Calculated properties

RbY3F10 (Fm-3m) by DFT-HSE06 -> calculated minimum vertical gap between the valence and conduction bands 9.31 eV, calculated band gap with SOC 9.31 eV
Ni2Sn3 (P63/mmc) by DFT-r2SCAN -> position of the reflectivity dip 390 nm, dip reflectance 50 %
O5Se2 (P21/c) by r2SCAN+rVV10 -> electron density-of-states effective mass 3.6 m0, CB effective density of states at 300 K 1.7e+20 cm^-3, energy offset of the second conduction band from the first 0.00 eV, m_h 2.7 m0, m*_DOS,h 3.7 m0, effective density of states in the valence band at 300 K 1.8e+20 cm^-3
Ba2ClInO3 (P4/nmm) by r2SCAN shifted to the HSE06 gap -> direct absorption onset at α = 1 μm⁻¹ 4.14 eV, calculated absorption edge offset above E_g 0.74 eV, direct absorption onset at α = 10 μm⁻¹ 4.80 eV, optical absorption coefficient for vertical transitions at a wavelength of 589 nm 0.00 per μm, ideal solar conversion efficiency of a 0.5 micron thick PV cell without phonon-assisted absorption 0.0 %
La3Pd4Au2 (C2/m) by DFT-r2SCAN -> E_form -0.83 eV atom⁻¹
Cl6GaSnTi (C2) by r2SCAN+U+rVV10 -> electric field gradient V_zz at Ga 1.42 ×10²¹ V/m², (V_xx − V_yy)/V_zz at the Ga site 0.51, Ga quadrupolar coupling magnitude 5.89 MHz, highest pure quadrupole resonance frequency of gallium 3.07 MHz, electric field gradient V_zz at Ti 5.05 ×10²¹ V/m², (V_xx − V_yy)/V_zz at the Ti site 0.01
Ca2LaN (P4/nmm) by r2SCAN+rVV10 -> Ca–N nearest-neighbor distance 2.43 Å, La–N nearest-neighbor distance 2.45 Å, closest Ca–Ca contact distance 3.81 Å
ordered W0.5Mo0.5O3 (Amm2) by DFT-HSE06 -> calculated minimum vertical gap between the valence and conduction bands 2.81 eV, calculated band gap with SOC 2.67 eV, calculated min. direct gap (incl. SOC) 2.80 eV
ClFeO4W (P4/nmm) by r2SCAN+U+rVV10 -> O quadrupolar coupling magnitude 2.61 MHz, highest pure quadrupole resonance frequency of oxygen 0.773 MHz, electric field gradient V_zz at Cl 13.2 ×10²¹ V/m², (V_xx − V_yy)/V_zz at the Cl site 0.00, Cl quadrupolar coupling magnitude 26.1 MHz, highest pure quadrupole resonance frequency of chlorine 13.1 MHz
LaAg7Al5 (Imm2) by DFT-r2SCAN -> interband ε_2 at 0.5 eV 73, interband ε_2 at 0.75 eV 69, interband ε_2 at 1 eV 59, interband ε_2 at 1.25 eV 42, interband ε_2 at 1.5 eV 33, interband ε_2 at 2 eV 22
As2Cd2Eu (P-3m1) by r2SCAN+rVV10 -> m(Eu) 6.85 μ_B
Cs3Ir2O6 (R-3) by DFT-HSE06 -> calculated band gap E_g 1.22 eV
LaP3Zn3 (P63/mmc) by DFT-r2SCAN -> m* of holes parallel to the (001) plane 0.43 m0, effective mass of holes in the c direction 1.0 m0
HfIrSc (Pnma) by DFT-r2SCAN -> Hf–Ir nearest-neighbor distance 2.62 Å, Sc–Ir nearest-neighbor distance 2.66 Å
CsKCaBr4 (I4mm) by DFT-r2SCAN -> electronic band gap at the r2SCAN level without SOC 4.91 eV
PtZnZr (Pnma) by DFT-r2SCAN -> ρλ figure of merit along the worst transport axis 24.8 ×10⁻¹⁶ Ω m²